Calculated properties

We ran r²SCAN on Li2Sm2Ge3 in Cmcm, #63 and found that its unscreened plasma energy of free electrons is 2.13 eV, its least unscreened plasma energy over polarisations is 1.46 eV, its lowest plasmon is 14.87 eV, its sunlight absorbed by an opaque piece is 52 %, its daylight through a 10 nm film is 23 % and its width of hyperbolic range is 0.00 eV.
We ran r²SCAN on RbCo2As2 in I4/mmm, #139 and found that its unscreened plasma energy of free electrons is 3.08 eV, its least unscreened plasma energy over polarisations is 1.37 eV, its lowest plasmon is 11.07 eV, its plasmonic quality −ε1/ε2 at 633 nm is 0.13, its sunlight absorbed by an opaque piece is 59 % and its daylight through a 10 nm film is 43 %.
When quadruple perovskite PrCu3Ru4O12 is calculated with r²SCAN+U, the unscreened plasma energy of free electrons is 2.05 eV, the lowest plasmon is 12.05 eV, the sunlight absorbed by an opaque piece is 68 %, the daylight through a 10 nm film is 64 % and the mean interband ε2 from 800 to 2500 nm is 8.4.
When La4NiZn3 in P4/mmm is calculated with r²SCAN, the unscreened plasma energy of free electrons is 3.93 eV, the least unscreened plasma energy over polarisations is 3.08 eV, the lowest plasmon is 11.83 eV, the plasmonic quality −ε1/ε2 at 633 nm is 0.15, the sunlight absorbed by an opaque piece is 38 % and the daylight through a 10 nm film is 21 %.
We ran r²SCAN on CaLa2MgCo in P4/mmm, #123 and found that its unscreened plasma energy of free electrons is 3.20 eV, its least unscreened plasma energy over polarisations is 2.88 eV, its lowest plasmon is 10.78 eV, its plasmonic quality −ε1/ε2 at 633 nm is 0.34, its sunlight absorbed by an opaque piece is 40 % and its daylight through a 10 nm film is 31 %.
When Nb4ZnC2As in P-6m2, #187 is calculated with r²SCAN, the unscreened plasma energy of free electrons is 3.17 eV, the lowest plasmon is 20.85 eV, the sunlight absorbed by an opaque piece is 45 %, the daylight through a 10 nm film is 23 %, the width of hyperbolic range is 0.00 eV and the mean interband ε2 from 800 to 2500 nm is 39.
When NiCu3Zn4 in P4/mmm is calculated with r²SCAN, the unscreened plasma energy of free electrons is 8.14 eV, the least unscreened plasma energy over polarisations is 7.81 eV, the lowest plasmon is 11.51 eV, the plasmonic quality −ε1/ε2 at 633 nm is 1.8, the sunlight absorbed by an opaque piece is 23 % and the daylight through a 10 nm film is 44 %.
We ran r²SCAN on Nb2W in I4/mmm and found that its unscreened plasma energy of free electrons is 7.52 eV, its least unscreened plasma energy over polarisations is 6.55 eV, its lowest plasmon is 12.00 eV, its plasmonic quality −ε1/ε2 at 633 nm is 0.08, its sunlight absorbed by an opaque piece is 33 % and its daylight through a 10 nm film is 19 %.
We ran r²SCAN+rVV10 on Ta3CSe3 in R-3, #148 and found that its unscreened plasma energy of free electrons is 1.58 eV, its least unscreened plasma energy over polarisations is 1.37 eV, its lowest plasmon is 21.45 eV, its sunlight absorbed by an opaque piece is 55 %, its daylight through a 10 nm film is 31 % and its width of hyperbolic range is 0.00 eV.
We ran r²SCAN on Mg2RhSi2 in C2/m, #12 and found that its unscreened plasma energy of free electrons is 4.12 eV, its least unscreened plasma energy over polarisations is 3.21 eV, its lowest plasmon is 17.01 eV, its sunlight absorbed by an opaque piece is 45 %, its daylight through a 10 nm film is 32 % and its width of hyperbolic range is 0.00 eV.
We ran r²SCAN on Ca2Rh5GaGe2 in P4/mbm, #127 and found that its unscreened plasma energy of free electrons is 2.82 eV, its least unscreened plasma energy over polarisations is 2.15 eV, its lowest plasmon is 12.52 eV, its sunlight absorbed by an opaque piece is 47 %, its daylight through a 10 nm film is 28 % and its width of hyperbolic range is 0.00 eV.
We ran r²SCAN on Sr3PtIn in C2/m, #12 and found that its unscreened plasma energy of free electrons is 2.56 eV, its least unscreened plasma energy over polarisations is 2.03 eV, its lowest plasmon is 9.95 eV, its plasmonic quality −ε1/ε2 at 633 nm is 0.40, its sunlight absorbed by an opaque piece is 43 % and its daylight through a 10 nm film is 40 %.
We ran r²SCAN on W4Cr in I4/m, #87 and found that its unscreened plasma energy of free electrons is 6.52 eV, its least unscreened plasma energy over polarisations is 6.44 eV, its lowest plasmon is 10.77 eV, its sunlight absorbed by an opaque piece is 38 %, its daylight through a 10 nm film is 16 % and its width of hyperbolic range is 0.00 eV.
When Sr2CaGa4 in Immm, #71 is calculated with r²SCAN, the unscreened plasma energy of free electrons is 2.83 eV, the least unscreened plasma energy over polarisations is 1.95 eV, the lowest plasmon is 11.71 eV, the plasmonic quality −ε1/ε2 at 633 nm is 0.13, the sunlight absorbed by an opaque piece is 51 % and the daylight through a 10 nm film is 32 %.
We ran r²SCAN+rVV10 on PuSn2Sb in P4/mmm, #123 and found that its unscreened plasma energy of free electrons is 4.83 eV, its lowest plasmon is 14.53 eV, its plasmonic quality −ε1/ε2 at 633 nm is 0.59, its sunlight absorbed by an opaque piece is 31 %, its daylight through a 10 nm film is 17 % and its mean interband ε2 from 800 to 2500 nm is 58.
We ran r²SCAN on Y2Pt2Ag in P4/mbm and found that its unscreened plasma energy of free electrons is 3.93 eV, its least unscreened plasma energy over polarisations is 3.68 eV, its lowest plasmon is 10.33 eV, its plasmonic quality −ε1/ε2 at 633 nm is 0.34, its sunlight absorbed by an opaque piece is 40 % and its daylight through a 10 nm film is 37 %.
We ran r²SCAN on NiRhPt2 in P4/mmm, #123 and found that its unscreened plasma energy of free electrons is 7.07 eV, its least unscreened plasma energy over polarisations is 6.48 eV, its plasmonic quality −ε1/ε2 at 633 nm is 0.71, its sunlight absorbed by an opaque piece is 25 %, its daylight through a 10 nm film is 16 % and its width of hyperbolic range is 0.00 eV.
When Sc4HfRh5 in P4/mmm, #123 is calculated with r²SCAN, the unscreened plasma energy of free electrons is 4.49 eV, the least unscreened plasma energy over polarisations is 4.33 eV, the lowest plasmon is 11.56 eV, the plasmonic quality −ε1/ε2 at 633 nm is 0.40, the sunlight absorbed by an opaque piece is 43 % and the daylight through a 10 nm film is 45 %.
When Ca5Ni9P7 in P-6 is calculated with r²SCAN, the unscreened plasma energy of free electrons is 1.57 eV, the least unscreened plasma energy over polarisations is 1.09 eV, the lowest plasmon is 16.95 eV, the sunlight absorbed by an opaque piece is 52 %, the daylight through a 10 nm film is 34 % and the width of hyperbolic range is 0.00 eV.
We ran r²SCAN on Y2RhCuGa4 in Amm2, #38 and found that its unscreened plasma energy of free electrons is 3.78 eV, its least unscreened plasma energy over polarisations is 2.97 eV, its lowest plasmon is 14.36 eV, its plasmonic quality −ε1/ε2 at 633 nm is 0.06, its sunlight absorbed by an opaque piece is 44 % and its daylight through a 10 nm film is 26 %.
We ran r²SCAN on CaCu9Ge4 in I4/mcm, #140 and found that its unscreened plasma energy of free electrons is 3.46 eV, its least unscreened plasma energy over polarisations is 3.32 eV, its lowest plasmon is 15.69 eV, its plasmonic quality −ε1/ε2 at 633 nm is 0.30, its sunlight absorbed by an opaque piece is 37 % and its daylight through a 10 nm film is 19 %.
We ran r²SCAN on ScPd2ZnGa2 in P-3m1, #164 and found that its unscreened plasma energy of free electrons is 5.72 eV, its least unscreened plasma energy over polarisations is 5.33 eV, its lowest plasmon is 13.64 eV, its plasmonic quality −ε1/ε2 at 633 nm is 0.89, its sunlight absorbed by an opaque piece is 34 % and its daylight through a 10 nm film is 41 %.
When YMg3Pd2 in P6/mmm is calculated with r²SCAN, the unscreened plasma energy of free electrons is 5.17 eV, the least unscreened plasma energy over polarisations is 4.53 eV, the lowest plasmon is 7.53 eV, the plasmonic quality −ε1/ε2 at 633 nm is 1.4, the sunlight absorbed by an opaque piece is 32 % and the daylight through a 10 nm film is 49 %.
We ran r²SCAN on Mg4Rh2AgAu in R-3m and found that its unscreened plasma energy of free electrons is 5.98 eV, its least unscreened plasma energy over polarisations is 5.84 eV, its lowest plasmon is 10.91 eV, its plasmonic quality −ε1/ε2 at 633 nm is 0.83, its sunlight absorbed by an opaque piece is 31 % and its daylight through a 10 nm film is 40 %.